First-principles data

When Ga₂V₄O₁₁ (space group P-1) is calculated with r2SCAN+U, the average volume per atom is 10 Å³/atom.